DFT results

| Formula | Space group | Method | Result |
|---|---|---|---|
| ScCu4In | F-43m | DFT (r2SCAN) | formation energy -0.3 eV atom⁻¹ |
| Zn4Cu2Si2O9 | Cmc21, #36 | DFT (r2SCAN) | density ρ 4.43 g/cc; ΔE vs. competing phases 56 meV atom⁻¹; cohesive energy (E_coh) 4.76 eV atom⁻¹ |
| YTlO2Br2 | Immm, #71 | r2SCAN+rVV10 | formation energy -1.9 eV atom⁻¹ |
| GaSb:Zn (N_Zn = 10^19.6 cm⁻³, T_growth = 600 °C, anion share = 0.5) | - | r2SCAN | log10 p (cm^-3) 19.60; acceptor level measured from the valence-band edge 0.0106 eV; chemical potential excess over saturation -0.598 eV |